4H-CSi [P63mc, hexagonal], defect pair of a vanadium substitutional on silicon and a gallium substitutional on silicon, at the h site of Si and the k site of Si, spin moment 1 μB in charge state -1 and 2 μB in charge state -2
functional: HSE
remark: the pair isn't bound at some charges; such values missed their lab check
free-to-bound emission linewidth at 0 K (hole capture in charge state -2): 0.43 eV

monoclinic HfO2, defect pair of an oxygen vacancy defect and a tungsten substitutional on hafnium, O site type: 3 × Hf at mean 2.08 Å, spin polarization 2 μB at q = 0 and 3 μB at q = -1, metastable minimum used for q = 0
functional: DD-r²SCAN
remark: the host also self-traps holes; such values missed their lab check
free-to-bound emission linewidth at 0 K (hole capture in charge state -1): 0.54 eV

MgO [Fm-3m, cubic], cobalt substitutional on magnesium, spin magnetic moments of 0 and 1 μB in charge states +1 and 0, respectively, metastable in charge state 0
functional: HSE
remark: the spin is unsure; a lower electronic state was found; such values missed their lab check
PL FWHM (0 K, electron capture, initial charge +1): 0.85 eV
free-to-bound emission linewidth at 0 K (hole capture in charge state 0): 0.75 eV

diamond cubic Si [Fd-3m], Sn on Si's site next to Zn on Si's site, net spin 0 μB at charge 0 and 1 μB at charge -1
functional: DD-r²SCAN
remark: such values missed their lab check
PL FWHM (0 K, electron capture, initial charge 0): 0.11 eV
free-to-bound emission linewidth at 0 K (hole capture in charge state -1): 0.10 eV

beta-Ga2O3, defect pair of a gallium vacancy defect and a zirconium substitutional on gallium, Ga sites: CN = 4 to O, d_avg = 1.84 Å, and CN = 4 to O, d_avg = 1.84 Å, M = 1 μB (q = -1), 0 μB (q = -2), metastable at q = -1
functional: HISS
remark: it has rearranged away from the named sites; one charge is never the lowest (negative U); such values missed their lab check
PL FWHM (0 K, electron capture, initial charge -1): 0.61 eV

wurtzite AlN [P63mc], Zn on Al's site next to a vacancy of N, net spin 0 μB at charge 0 and 1 μB at charge -1
functional: HISS
remark: such values missed their lab check
free-to-bound emission linewidth at 0 K (hole capture in charge state -1): 0.55 eV

wurtzite GaN, defect pair of a fluorine interstitial and a lithium substitutional on gallium, spin magnetic moments of 1 and 0 μB in charge states 0 and -1, respectively
functional: DD-r²SCAN
remark: the same atoms are lower as another defect; such values missed their lab check
PL FWHM (0 K, electron capture, initial charge 0): 0.45 eV
free-to-bound emission linewidth at 0 K (hole capture in charge state -1): 0.40 eV

BN [F-43m], B on N's site, net spin 1 μB at charge +1 and 2 μB at charge 0
functional: DD-r²SCAN
remark: the spin is unsure; such values missed their lab check
PL FWHM (0 K, electron capture, initial charge +1): 0.91 eV
free-to-bound emission linewidth at 0 K (hole capture in charge state 0): 0.51 eV

rutile TiO2 [P42/mnm], W on Ti's site, net spin 0 μB at charge +2 and 1 μB at charge +1
functional: HISS
remark: depends on the cell's size; the host also self-traps holes; such values missed their lab check
free-to-bound emission linewidth at 0 K (hole capture in charge state +1): 0.56 eV

alpha-Al2O3, iron interstitial, spin magnetic moments of 2 and 1 μB in charge states +4 and +3, respectively
functional: HISS
remark: an unsure charge correction; such values missed their lab check
PL FWHM (0 K, electron capture, initial charge +4): 0.73 eV

hexagonal La2O3, tin substitutional on lanthanum, spin magnetic moments of 0 and 1 μB in charge states +1 and 0, respectively, metastable in charge state 0
functional: DD-r²SCAN
remark: one charge is never the lowest (negative U); one vibration describes it poorly; the host also self-traps holes; such values missed their lab check
free-to-bound emission linewidth at 0 K (hole capture in charge state 0): 0.42 eV